PBEsol run on HfZr intermetallic [Cm], on the lattice of HfTi finished: N(E) within ~0.2 eV of EF = 0.861 states/eV per atom
PBE run on ZrPt2NiGe4 [Pm], +1% uniaxial strain along [010] finished: N(E) within ~0.2 eV of EF = 0.510 states/eV per atom, energy relative to the unstrained structure = 0.484 meV atom⁻¹, axial stress under uniaxial loading (tensile positive) = 0.781 GPa
PBEsol run on Pd2GeSi [P21/m] finished: N(E) within ~0.2 eV of EF = 0.251 states/eV per atom
PBE run on NiAgIn4 [I422], +1% biaxial strain in the (001) plane, other dimensions held finished: N(E) within ~0.2 eV of EF = 0.511 states/eV per atom, energy relative to the unstrained structure = 1.955 meV atom⁻¹, average of the two in-plane principal stresses (tension taken as positive) = 1.405 GPa
PBE+D3 run on Pb2CGe [Pmn21] finished: N(E) within ~0.2 eV of EF = 0.150 states/eV per atom
PBEsol run on lead vanadium sulfide (PbVS3) [Pm-3m] finished: N(E) within ~0.2 eV of EF = 0.686 states/eV per atom
PBE run on PdPtNi2 [P2/m], on the lattice of CoPtNi2 finished: N(E) within ~0.2 eV of EF = 1.457 states/eV per atom, Fermi-surface average of vF = 2.740 10⁵ m/s, near-EF spin polarization = -66.79 %, maximum site-projected spin moment = 0.795 μB
PBEsol run on tantalum vanadium chromium carbide (TaVCrC) [P-3m1] finished: N(E) within ~0.2 eV of EF = 0.734 states/eV per atom
PBE run on IrCoAl2 intermetallic [P4/mmm] finished: N(E) within ~0.2 eV of EF = 0.289 states/eV per atom, Fermi-surface average of vF = 4.258 10⁵ m/s, near-EF spin polarization = 26.36 %, maximum site-projected spin moment = 0.300 μB
WC run on iron rhodium nitride (Fe3RhN) [Pm-3m] finished: N(E) within ~0.2 eV of EF = 1.224 states/eV per atom, near-EF spin polarization = -3.97 %, maximum site-projected spin moment = 2.028 μB
PBE run on PdNi6 intermetallic [R-3], +0.75% shear strain between [1-100] and [0001] finished: N(E) within ~0.2 eV of EF = 1.712 states/eV per atom, near-EF spin polarization = -80.06 %, maximum site-projected spin moment = 0.688 μB, energy relative to the unstrained structure = 0.145 meV atom⁻¹, τ_shear = 0.516 GPa
PBEsol run on Pt5NiSi3 [Amm2], -2% biaxial strain in the (001) plane finished: N(E) within ~0.2 eV of EF = 0.218 states/eV per atom, energy relative to the unstrained structure = 4.946 meV atom⁻¹, average of the two in-plane principal stresses (tension taken as positive) = -2.779 GPa
PBEsol run on strontium ruthenium arsenide (SrRu2As2) [I4/mmm], -3% uniaxial strain along [100], other dimensions held finished: N(E) within ~0.2 eV of EF = 0.369 states/eV per atom, energy relative to the unstrained structure = 11.48 meV atom⁻¹, axial stress under uniaxial loading (tensile positive) = -6.383 GPa
PBE run on titanium tungsten niobium silicide (TiW2NbSi4) [Pmm2], +0.8% uniaxial strain along [100] finished: N(E) within ~0.2 eV of EF = 0.471 states/eV per atom, energy relative to the unstrained structure = 0.363 meV atom⁻¹, axial stress under uniaxial loading (tensile positive) = 1.042 GPa
SCAN run on strontium zirconium ruthenium oxide (Sr2ZrRuO6) [P4/mmm] (remark: doubtful) finished: N(E) within ~0.2 eV of EF = 0.490 states/eV per atom, maximum site-projected spin moment = 0.000 μB
PBE run on HfSnS4 [P-4m2] finished: N(E) within ~0.2 eV of EF = 0.123 states/eV per atom